Computed values

Compound; Case; Method; Remark; Initial-state O 1s core-level binding energy shift relative to the O average in the defect-free film [eV]; ΔEB(O 1s, initial state) with respect to the same site in the defect-free cell [eV]
amorphous In-Ga oxide (In:Ga = 1:5); "O atom (bonded to 1 In and 2 Ga; 3.06 Å from the defect) at interstitial H (charge -1; as H on metal; nearest metals Ga at 1.5 Å, Ga at 2.7 Å, Ga at 2.9 Å, In at 3.2 Å and Ga at 3.3 Å)"; r2SCAN; "not checked against measurements; a learned potential made the glass; usually not the lowest form at this charge; includes a lasting rearrangement of the glass; without the cell's charged background, about 0.2 eV higher per unit of positive charge; with the core hole its sign may differ"; 0.23; 0.41